DFT results

According to rev-vdW-DF2, 4H-Ge (P63/mmc) (remark: doubtful: the k-points may have missed a band edge, or a crossing of bands) has a computed energy gap between occupied and unoccupied states of 0.059 eV.
According to DSH, a Zr-for-Cd substitution in ilmenite CdO3Sn (1 of 8 replaced) has a computed energy gap between occupied and unoccupied states of 0.000 eV.
According to HSE06, a Se-for-Sb substitution (site 6 of 8) in indium gallium antimonide In3GaSb4 (Cm) (1 of 24 replaced) has a computed energy gap between occupied and unoccupied states of 0.000 eV.
At the revTPSS level, a neutral Si vacancy (site 7 of 11) in Ge5Si11 (P3m1) (64 atoms per supercell) (remark: doubtful: the cell, or its vacuum, may be too small for this result) shows a computed energy gap between occupied and unoccupied states of 0.146 eV.